Calculated properties

1. SiO2/Si(001) (model 2), Si atom (bonded to 4 Si at 2.32 to 2.40 Å; 1.2 Å into the Si from the interface) in a stack: PBEsol ΔSCF on HSE06 geometries (remark: atoms' shifts narrowly missed their lab check; one small model of the interface; the frozen core made Si's shifts 12% too large in test molecules) core-level Si 2p binding-energy shift (relative to the mean line inside the Si) -0.09 eV, initial-state part of the Si 2p shift (relative to the mean line inside the Si) -0.23 eV, final-state (screening) part of the Si 2p shift (relative to the mean line inside the Si) 0.14 eV